Simulation summary

Calculations on Pb$_{\mathrm{In}}$ in InZn$_{2}$Ca$_{2}$ (P4/mbm) (1 in 6) with PBEsol yield a substitutional energy of -0.1 eV.

Calculations on Ni$_{\mathrm{Pd}}$ in CuPd$_{2}$Ca$_{2}$ (C2/m) (1 in 12) with r²SCAN+rVV10 yield a substitutional energy of 1.2 eV.

With PBEsol, we obtain for Mn$_{\mathrm{Ti}}$ in Zn$_{2}$Ir$_{4}$TiHf (P4/mmm) (1 in 4) a substitutional energy of 2.0 eV.

With r2SCAN, we obtain for In$_{\mathrm{Pd}}$ in PdPt$_{4}$La (P$\bar{6}$m2) (1 in 6) a substitutional energy of -0.1 eV.

Calculations on Pd substituting for Ni in NbFeIrNi (Pmmm) (1 in 8) with MACE-MPA-0 (machine-learned potential) yield a substitutional energy of 0.2 eV.

Calculations on Zn$_{\mathrm{Fe}}$ in Pt$_{9}$Rh$_{2}$Fe (P4/mmm) (1 in 4) with MACE-MPA-0 (machine-learned potential) yield a substitutional energy of -0.5 eV.

With r2SCAN, we obtain for Ga$_{\mathrm{Co}}$ in Heusler AlCo$_{2}$Ta (1 in 16) a substitutional energy of 1.4 eV.

Calculations on La$_{\mathrm{Lu}}$ in LuPo (Fm$\bar{3}$m) (1 in 16) with r2SCAN yield a substitutional energy of -1.3 eV.

Calculations on Hf substituting for Y in YInSe2 (R-3m) (1 in 7) with MACE-MPA-0 (machine-learned potential) yield a substitutional energy of 1.7 eV.

Calculations on P$_{\mathrm{As}}$ in In$_{2}$AsSb (I$\bar{4}$2d) (1 in 8) with HSE06 (remark: doubtful: it includes the strain energy of another functional's geometry) yield a substitutional energy of 0.1 eV.

With HSE06, we obtain for Pb$_{\mathrm{Sn}}$ (site 3 of 3) in Sn$_{3}$Bi$_{2}$As$_{6}$ (Cm) (1 in 9) (remark: doubtful: it includes the strain energy of another functional's geometry) a substitutional energy of -0.1 eV.

Calculations on Zn$_{\mathrm{In}}$ (next to 2 As and 2 P) in Ga$_{3}$In$_{3}$PAs$_{5}$ (Pm) (1 in 6) with r2SCAN yield a substitutional energy of 0.6 eV.

Calculations on Bi substituting for S (site 1 of 6) in MgCd2S3 (P3m1) (1 in 18) with SevenNet-0 (machine-learned potential) yield a substitutional energy of 2.8 eV.

With r²SCAN+D3(BJ), we obtain for S$_{\mathrm{O}}$ (6-fold site) in Cd$_{2}$CaCs$_{2}$O$_{4}$ (C2/m) (1 in 12) a substitutional energy of 1.1 eV.

With MACE-MPA-0 (machine-learned potential), we obtain for Al substituting for Ga in Pt4Zn3Ga (C2/m) (1 in 4) a substitutional energy of -0.9 eV.

Calculations on Cd$_{\mathrm{Lu}}$ in PbCuLuSe$_{3}$ (Cmcm) (1 in 6) with r2SCAN yield a substitutional energy of 4.4 eV.